{"compound": "Ta4Al3", "space_group": "P6/mmm", "method": "r2SCAN meta-GGA", "volume [Å3/atom]": 16.6}
{"compound": "BaNiO3-type BaTiSe₃", "method": "r2SCAN+rVV10", "formation energy [eV/atom]": -1.76}
{"compound": "tetragonal Br₂O", "space_group": "I4₁/amd, tetragonal", "method": "r2SCAN+D4", "density [g/cc]": 4.06, "E_hull (compound itself excluded from the hull) [meV atom⁻¹]": 293}
{"compound": "Pd2CuSi", "space_group": "Cmcm", "method": "r2SCAN meta-GGA", "density [g/cc]": 9.37, "E_hull (compound itself excluded from the hull) [meV atom⁻¹]": 80, "cohesive energy per atom [eV/atom]": 4.62, "DOS(E_F) [per eV per atom]": 0.37}
{"compound": "orthorhombic WReB₂", "space_group": "Amm2, orthorhombic", "system": "without spin polarization", "method": "r2SCAN meta-GGA", "compression modulus [GPa]": 364}
{"compound": "Rb2CrSnCl6", "space_group": "I4/m", "method": "r2SCAN+U+rVV10", "largest local moment [μ_B]": 3.45, "μ_0M [T]": 0.00, "energy of the lowest non-ferromagnetic order relative to the ferromagnetic state [meV per magnetic atom]": -3}
{"compound": "Li3AlMo2O6", "space_group": "C2/m", "method": "r2SCAN+U", "formation energy [eV/atom]": -2.38}
{"compound": "CuB9N9I", "space_group": "P3", "method": "HSE06 hybrid DFT", "computed band-gap energy [eV]": 3.14}
{"compound": "orthorhombic VMn₄Fe₃Al₃", "space_group": "Cmcm, orthorhombic", "method": "r2SCAN meta-GGA", "density [g/cc]": 6.17, "E_hull (compound itself excluded from the hull) [meV atom⁻¹]": 101, "cohesive energy per atom [eV/atom]": 4.01, "DOS(E_F) [per eV per atom]": 0.22}
{"compound": "monoclinic Li₂CoO₃", "space_group": "C2/m, monoclinic", "system": "double counting: following, kelvin: 600", "method": "PBEsol+DMFT at 600 K", "magnetic-ion share of the DOS at whichever edge of that gap has the smaller share [%]": 0.0}
{"compound": "monoclinic PdI₂Br", "space_group": "Cc, monoclinic", "method": "HSE06 hybrid DFT", "computed lowest direct bandgap [eV]": 0.85}
{"compound": "K4CuO4", "space_group": "P-421c", "method": "r2SCAN meta-GGA", "largest local moment [μ_B]": 1.04, "μ_0M [T]": 0.22}